| Formula | Symmetry | Functional | Result | observed |
|---|---|---|---|---|
| Na2LaScSeS3 | Pm | MACE-MPA-0 (machine-learned potential) | Hill shear modulus 23.34 GPa; E_VRH 58.57 GPa; VRH Poisson's ratio 0.255; speed of sound (longitudinal, polycrystalline) 4.505 km s⁻¹; shear sound speed (polycrystalline) 2.585 km s⁻¹; ΘD (elastic) 296.1 K | - |
| MgRhCuGa | Pmmm | MACE-MPA-0 (machine-learned potential) | Hill shear modulus 40.10 GPa; E_VRH 108.2 GPa; VRH Poisson's ratio 0.349; speed of sound (longitudinal, polycrystalline) 4.782 km s⁻¹; shear sound speed (polycrystalline) 2.305 km s⁻¹; ΘD (elastic) 317.6 K | - |
| Ag2InGaO4 | P-3m1 | PBEsol | Hill shear modulus 36.17 GPa; E_VRH 99.72 GPa; stiffness matrix element C11 189.8 GPa; stiffness matrix element C12 85.02 GPa; stiffness matrix element C13 89.85 GPa | - |
| BeMg3SeS3 | Cm | PBEsol | Hill shear modulus 21.35 GPa; E_VRH 57.28 GPa; highest zone-center phonon frequency of the computed cell 487.7 cm-1; VRH Poisson's ratio 0.341; speed of sound (longitudinal, polycrystalline) 5.921 km s⁻¹; shear sound speed (polycrystalline) 2.906 km s⁻¹ | - |
| Ga2B4As3Sb3 | P3m1 | MACE-MPA-0 (machine-learned potential) | Hill shear modulus 42.89 GPa; E_VRH 111.7 GPa; stiffness matrix element C11 158.5 GPa; stiffness matrix element C12 64.73 GPa; stiffness matrix element C13 56.02 GPa; stiffness matrix element C33 174.1 GPa | - |
| Pb3Sn3S2Se4 | P-3m1 | PBEsol | Hill shear modulus 31.60 GPa; E_VRH 79.93 GPa; stiffness matrix element C11 96.72 GPa; stiffness matrix element C12 28.54 GPa; stiffness matrix element C13 44.33 GPa; stiffness matrix element C33 81.67 GPa | - |
| Cd6S5Te | Cm | PBEsol | Hill shear modulus 16.69 GPa; E_VRH 45.59 GPa; VRH Poisson's ratio 0.365; speed of sound (longitudinal, polycrystalline) 3.930 km s⁻¹; shear sound speed (polycrystalline) 1.809 km s⁻¹ | - |
| HfPtSi | Pnma | r²SCAN | Hill shear modulus 111.5 GPa; E_VRH 283.8 GPa; VRH Poisson's ratio 0.273; speed of sound (longitudinal, polycrystalline) 5.063 km s⁻¹; shear sound speed (polycrystalline) 2.829 km s⁻¹; ΘD (elastic) 372.4 K | - |
| strontium fluorotitanate | R-3m | PBEsol | Hill shear modulus 18.39 GPa; E_VRH 50.33 GPa; stiffness matrix element C11 90.90 GPa; stiffness matrix element C12 64.17 GPa; stiffness matrix element C13 35.01 GPa | - |
| aluminium nitride | P42/mnm | r²SCAN | Hill shear modulus 108.2 GPa; E_VRH 275.0 GPa; relative energy vs. the wurtzite polymorph 32.08 meV per atom; VRH Poisson's ratio 0.271; empirically estimated Vickers hardness 16.33 GPa | AlN (P63mc): shear modulus 126 GPa (ceramic, hot-pressed), Knoop hardness 1230 kgf/mm² (100 g load); AlN (hexagonal, P63mc): Poisson's ratio 0.25 (ceramic); AlN (phase not stated): Young's modulus 310 GPa (ceramic, liquid-phase sintered) |
| Ta8AlGaGe2 | P422 | PET-OMat-S (machine-learned potential) | Hill shear modulus 92.83 GPa; E_VRH 239.4 GPa; highest zone-center phonon frequency of the computed cell 397.9 cm-1; excess enthalpy over a mechanical mixture of I422 Ta4AlGe and I422 Ta4GaGe 0.078 meV per atom; VRH Poisson's ratio 0.290; speed of sound (longitudinal, polycrystalline) 4.786 km s⁻¹ | - |
| Nb5Pb | Cmmm | PET-OMAD-S (machine-learned potential) | Hill shear modulus 50.43 GPa; E_VRH 136.1 GPa; VRH Poisson's ratio 0.350; speed of sound (longitudinal, polycrystalline) 4.646 km s⁻¹; shear sound speed (polycrystalline) 2.233 km s⁻¹; ΘD (elastic) 283.2 K | - |